First-principles data

Ag2Sc(101) (I4/mmm, no. 139), top layer half a plane of Ag, then Sc / DFT (r2SCAN) / work function: 3.80 eV
o'-P2O5 (Pnma), interstitial H, in the growth that favours it most / r2SCAN+rVV10 with HSE06 band edges / E_form at the VBM (q = +1): -2.51 eV / E_form at the VBM (q = -1): 6.18 eV